Simulation summary

crystal & symmetry & system & method & remark & Sharvin conductance per width GSh/W at a Fermi-level offset of -0.2 eV [G₀/nm] & Sharvin conductance per width GSh/W at a Fermi-level offset of -0.1 eV [G₀/nm] & Sharvin conductance per width GSh/W at a Fermi-level offset of +0.1 eV [G₀/nm] & Sharvin conductance per width GSh/W at a Fermi-level offset of +0.2 eV [G₀/nm] \\
\hline
osmium (Os) & No. 194 & free-standing (0001) nanofilm (thickness 0.65 nm), 3 atomic layers, with 7.7 F atoms/nm² adsorbed in an ordered layer on the top face, 300 K, current along [11-20] & PBEsol on rescaled r2SCAN geometries & not checked against measurements & 8.68 & 8.40 & 9.03 & 9.31 \\